Calculated properties

[r2SCAN on HSE06 geometries] m-HfO2, complex of zirconium incorporated on the hafnium sublattice and lanthanum incorporated on the hafnium sublattice (ZrHf–LaHf), charge +1, spin 1, about C1 symmetry, nucleus: O with 1 Zr at 2.05 Å, 1 Hf at 2.22 Å, 1 O at 2.29 Å and 1 La at 2.34 Å, with the most spin (remark: in a test radical the isotropic part was over 25% off the all-electron value): isotropic ¹⁷O hyperfine constant A_iso = -39.8 MHz, A_dip(¹⁷O) (A∥ = A_iso + 2A_dip) = -36.1 MHz